Calculated properties

With PBEsol on HSE06 geometries, we obtain for lutetium incorporated on the hafnium sublattice neighboring titanium incorporated on the hafnium sublattice in m-hafnium dioxide (charge 0, spin 1/2, about C1 symmetry, nucleus: Hf with 7 O at 2.04 to 2.23 Å, 2.23 Å from the atom with the most spin) (remark: hardly checked against measurements for such a metal; the isotropic part lacks core polarization) an isotropic hyperfine coupling constant of ¹⁷⁷Hf of -10.5 MHz and a ¹⁷⁷Hf anisotropic hyperfine parameter b (A∥ = a + 2b) of -0.30 MHz.